Computed values

## Ta2Nb3 (space group I4/mmm, no. 139), lattice parameters set to Ta2Mo3 values
r²SCAN+SOC results
mean density of states in a window of roughly ±0.2 eV centred on E_F: 1.280 states/eV per atom

## Cr4Zn2CS (space group P-3m1, no. 164)
DFT-PBEsol results
remark: not the ground state
bulk modulus K: 171 GPa

## ScGaAl2N4 (space group C2/m, no. 12)
DFT-r2SCAN results
CBM effective mass: 0.52 m₀

## Pb2SSe, 2D form, biaxial strain ε_∥ = +0.8%
DFT (LDA) results
remark: doubtful
electron affinity (EA): 3.33 eV

## Y6AsP4Bi (space group C2/m), +1.6% uniaxial strain along [001], other dimensions held
DFT (LDA) results
mean density of states in a window of roughly ±0.4 eV centred on E_F: 0.158 states/eV per atom

## TaNb2Mo13 (space group P4/mmm, no. 123)
PET-MAD-S 1.6 (machine-learned potential) results
ΔE_f: -0.06 eV atom⁻¹

## MoIr2Co (space group Ama2, no. 40), uniaxial strain ε = +3% along [100]
DFT-PBEsol results
mean density of states in a window of roughly ±0.2 eV centred on E_F: 0.745 states/eV per atom
DOS spin polarization near E_F: 4.57 %
max. atomic spin moment m_s: 0.576 Bohr magnetons
strain-induced change in total energy: 17.82 meV/atom
stress along the uniaxial loading direction (positive for tension): 13.88 GPa

## Sr3Mg2P4 (space group C2/m, no. 12)
DFT-r2SCAN results
D_calc: 3.275 g/cm3
avg. NN distance r_NN: 2.668 Å
a-axis lattice constant: 16.02 Å
b-axis length: 4.337 Å
cell length c: 6.848 Å
angle between the a and c axes of the conventional cell: 111.9 degrees